Crystal; Symmetry; System; Method; Remark; Result; measured
monoclinic Ti3SnO8; P2, No. 3; uniaxially strained by +0.75% along [100]; GFN1-xTB (tight binding); -; "hole mass (harmonic mean over directions) 1.204 m_e; energy relative to the unstrained cell 0.329 meV/atom; uniaxial stress, positive in tension 1.523 GPa"; -
tetragonal K2BaIrO4; I-4m2, No. 119; -; r2SCAN0; -; calculated band gap 3.57 eV; -
orthorhombic Ti5Mo6Cu; Immm, No. 71; -; PBEsol; -; calculated band gap 0.00 eV; -
Kr; R-3m; -; r2SCAN+D3(BJ)-ATM+SOC; -; calculated smallest direct gap 7.816 eV; Kr (solid, Fm-3m): band gap = 11.7 eV (20 K, optical absorption)
trigonal PbInAlF6; P312, No. 149; -; PET-MAD-S 1.6 (machine-learned potential); without LO-TO splitting; highest zone-center phonon 545 cm⁻¹; -
tetragonal indium bismuthide (InBi); P4/nmm, No. 129; +1.6% isotropic strain within the (110) plane; WC; doubtful: the k-mesh, or the interpolation on it, may be too coarse; "density of states within about 0.2 eV of the Fermi level 0.264 states/eV per atom; mean Fermi velocity 5.722 10⁵ m/s"; -
trigonal Mg3Cd3Se2Te4; P3m1, No. 156; -; PBEsol; -; volume 31.4 Å³ per atom; -
trigonal Ti5W4; P-3m1, No. 164; -; PET-OMat-S (machine-learned potential); -; bulk modulus 158 GPa; -
trigonal Hf3FeCo2; P-3m1, No. 164; -; r2SCAN; -; magnetic moment 0.35 μB per atom; -
orthorhombic oxygen difluoride (OF2); Pnma, No. 62; at a pressure of 2 GPa; HSEsol; -; calculated band gap 5.04 eV; -
monoclinic Cu2Ni3Sn2; C2/m, No. 12; at a pressure of 6 GPa; r2SCAN; -; volume 14.9 Å³ per atom; -
monoclinic Ni6Ga2Al; C2/m, No. 12; -; MACE-MPA-0 (machine-learned potential); without LO-TO splitting; highest zone-center phonon 296 cm⁻¹; -
monoclinic Ta5V3N6; C2/m, No. 12; -; PBEsol; -; volume 10.8 Å³ per atom; -
trigonal Ca3SeTe2; P-3m1, No. 164; -; SevenNet-0 (machine-learned potential); -; formation energy -1.77 eV per atom; -
monoclinic Ti2MoS4Se2; Cm, No. 8; -; PBEsol+DMFT; -; calculated band gap 0.00 eV; -
rhombohedral bismuth oxyfluoride (BiOF); R-3m, No. 166; sheared by +4.5% between the [1-100] and [0001] axes; rVV10; doubtful; hole mass (harmonic mean over directions) 1.669 m_e; -